The band of the torsion of OH bonded to B (mixed with the torsion of OH bonded to Si; the higher in wavenumber of 2 such; one mode per cell) at the reacting site before the step B-O-H* + Hf(NMe2)4 → B-O-Hf(NMe2)3* + HNMe2 (earlier: BCl3 binds at O-H and loses Cl as HCl, then H2O replaces the grafted group's Cl with OH, releasing HCl (twice)) on α-cristobalite SiO₂(101) with a single-silanol density of 4.9 nm⁻² (1.6 nm² surface cell) was studied in r2SCAN+rVV10 (remark: not checked against measurements), where its integrated IR absorption intensity per cell, polarised along the surface normal equals 0.0 km/mol.